Calculated properties

LaIn (space group Imma); SCAN+rVV10 (remark: doubtful: it includes the strain energy of another functional's geometry); E_form -0.71 eV/atom